Simulation summary

| Formula | Symmetry | Functional | Result |
|---|---|---|---|
| NbRe2Sb(100) slab | Fm-3m | r2SCAN+rVV10 | E_vac − EF 4.56 eV |
| OsC2O2I2 | C2/c | r2SCAN+D3 | volume 23.5 A^3/atom |